## two-layer pseudowollastonite (CaSiO3) [C2/c]
DFT (PBEsol) results
lowest zone-center optical phonon frequency (negative if imaginary): 64.69 cm⁻¹
ε∞ (isotropic average): 2.910
long-wavelength index of refraction (isotropic average): 1.706
observed: refractive index = 1.611 (pseudowollastonite, at 589 nm)

## Hg6S2Se3Te [P3m1]
HSE06 hybrid DFT results
computed energy band gap: 0.00 eV

## NbHfO4 [I-4m2], at 12 GPa
AM05 results
atomic volume: 12.4 A^3/atom

## In3N2 [R-3m]
r²SCAN+D3(BJ) results
lowest zone-center optical phonon frequency (negative if imaginary): 80.18 cm⁻¹

## Nb3C2 [P-3m1]
DFT (PBEsol) results
density of states N(E) averaged over approximately EF ± 0.2 eV: 0.559 states/eV per atom
orientationally averaged unscreened plasma frequency: 4.316 eV
ab-plane unscreened plasma frequency: 4.855 eV
ωp ∥ c: 2.960 eV
(ρλ)_avg over directions: 11.39 10⁻¹⁶ Ω m²
resistivity–mean free path product in the basal plane: 9.286 10⁻¹⁶ Ω m²

## CuAgCoTi [P4mm], at 2 GPa
r²SCAN+rVV10 results
atomic volume: 13.4 A^3/atom

## AgPdYMg [F-43m]
DFT (PBEsol) results
stiffness matrix element C44: 20.82 GPa
Poisson's ratio (Voigt–Reuss–Hill average): 0.389
longitudinal wave velocity of the polycrystalline aggregate: 4.034 km/s
transverse wave speed cT in a polycrystalline solid: 1.721 km/s
Debye temperature from elastic wave velocities: 215.3 K

## Mo3VZr2N6 [P312]
DFT (PBEsol) results
atomic volume: 10.3 A^3/atom